Simulation summary

When Zr6IrBi2 in P-62m is calculated with r2SCAN meta-GGA, the DOS at the Fermi level is 0.60 per eV per atom.
We ran r2SCAN meta-GGA on Sc2Ir2GaAl3 in Cm and found that its DOS at the Fermi level is 0.55 per eV per atom.
When Ba2YS3 in C2/m is calculated with r2SCAN+rVV10, the DOS at the Fermi level is 0.30 per eV per atom.
We ran r2SCAN meta-GGA on La2PtZn3Al4 in P-4m2 and found that its DOS at the Fermi level is 0.40 per eV per atom.
When IrS2 in C2/m is calculated with r2SCAN meta-GGA, the DOS at the Fermi level is 0.35 per eV per atom.
We ran r2SCAN+rVV10 on La8Bi5As in I-4 and found that its DOS at the Fermi level is 0.91 per eV per atom.
We ran r2SCAN meta-GGA on VRhH in P4/mmm and found that its DOS at the Fermi level is 0.41 per eV per atom.
We ran r2SCAN+rVV10 on MgIn2Bi in P4/mmm and found that its DOS at the Fermi level is 0.36 per eV per atom.
When RhPd2Zn3 in P4/mmm is calculated with r2SCAN meta-GGA, the DOS at the Fermi level is 0.21 per eV per atom.
When Ti2ZnSn in I4/mmm is calculated with r2SCAN meta-GGA, the DOS at the Fermi level is 0.69 per eV per atom.
We ran r2SCAN meta-GGA on MnCu12Ga3 in P4/mmm and found that its DOS at the Fermi level is 0.29 per eV per atom.
We ran r2SCAN meta-GGA on Y3Mg3CuGaAl in P-6 and found that its DOS at the Fermi level is 0.40 per eV per atom.
When Rh2Pd3Pt2 in P-1 is calculated with r2SCAN meta-GGA, the DOS at the Fermi level is 1.13 per eV per atom.
We ran r2SCAN meta-GGA on Zr2GaAl3 in R-3m and found that its DOS at the Fermi level is 0.20 per eV per atom.
When Y8GeP3Te3 in R-3m is calculated with r2SCAN+rVV10, the DOS at the Fermi level is 0.42 per eV per atom.
We ran r2SCAN meta-GGA on TaRu2Be in Fm-3m and found that its DOS at the Fermi level is 0.76 per eV per atom.